First-principles data

According to LAK, a germanium atom occupying a gallium lattice site (next to 1 In and 3 S) in a sheet of ordered In$_{0.5}$Ga$_{0.5}$S$_{0.75}$Se$_{0.25}$ (25% Ge-doped) (remark: doubtful) has a work function φ of 4.55 eV.

At the PBEsol level, the (100) facet of UCuSb$_{2}$ [P4/nmm] (12.9-Å-thick slab) shows a work function φ of 4.04 eV.

According to r²SCAN, the (110) facet of Pt$_{5}$PdCu$_{4}$ [P4/mmm] (7.7-Å-thick slab) has a work function φ of 5.25 eV.

According to r²SCAN, the (11-20) facet of Ti$_{2}$In$_{2}$N [R-3m] (9.4-Å-thick slab) has a work function φ of 3.69 eV.

According to HSE12s, the (11-20) surface of Hf2Ni3CuAl2 [P3m1] (4.1 Å film) has a work function φ of 4.30 eV.

According to HSE06, the (101) facet of NbRh$_{5}$In$_{4}$ [P4/mmm] (11.9-Å-thick slab) has a work function φ of 3.82 eV.

At the HSE06 level, the (001) facet of Cu$_{4}$MnTe$_{4}$ [I-42m] (11.8-Å-thick slab) shows a work function φ of 4.82 eV.

According to HSE06, the (100) surface of NbWMo2 [Immm] (9.5 Å film) has a work function φ of 3.98 eV.